Calculated properties

compound, system, method, remark, "log10 of the reaction probability per collision from the gas (300 °C, if the layer doesn't block it)"
HBr* → Br* + H* on Br-precovered Mo(321) (7.2 Br atoms/nm²), 1.11 nm² surface supercell, harmonic transition-state theory on RPBE//rev-vdW-DF2, any barrier to entering the layer is left out; the saddle is mainly another motion than the bond's breaking, -7.6
N2H4(ads) → 2 NH2(ads) on Ru(0001) with 11.8 preadsorbed F atoms per nm², 1.02 nm² surface supercell, harmonic transition-state theory on rev-vdW-DF2, this method missed its lab check on clean surfaces' barriers; any barrier to entering the layer is left out, 0.0
surface reaction HCOOH(ads) → COOH(ads) + H(ads) on Ir(111) precovered with 1.2 ethylcyclopentadienyl groups per nm², 1.61 nm² surface supercell, harmonic transition-state theory on rev-vdW-DF2, this method missed its lab check on clean surfaces' barriers; any barrier to entering the layer is left out, -4.1
reaction Si3H8* → SiH3SiH2SiH2* + H* on Si-terminated C54-TiSi2(111) precovered with 3.9 (Cp) per nm², 1.82 nm² surface supercell, harmonic transition-state theory on r2SCAN+rVV10//rev-vdW-DF2, "the same calculation in rev-vdW-DF2 missed its lab check on clean surfaces' barriers; the layer has a lower arrangement that the search missed; the barrier may be too high, as the path starts above the reactants' lowest state; the barrier may be too low, as DFT didn't follow the whole path", -16.7